First-principles data

At the GGA-PBEsol level, wurtzite Al0.67Sc0.33N with Ge on 18.8% of the cation sites and compensating vacancies on 6.25% of the cation sites (stress-free, one quasi-random Al20Sc16Ge9N48 cell, lowest unconstrained path found for polarization reversal in 48 formula units) (remark: not checked against measurements) shows a switching barrier of 48.4 meV per formula unit.
At the r2SCAN+rVV10 level, AlCl3 precursor or reactant on an unpassivated monoclinic HfO2(001) surface (coverage 0.95 × 10¹⁴ cm⁻², molecular state) (remark: the surface is metastable, as it has a lower form; at best metastable, as a reacted form is lower in r2SCAN+rVV10) shows a net Bader charge on the adsorbate of 0.20 e and a vacuum level shift on adsorption of 0.88 eV.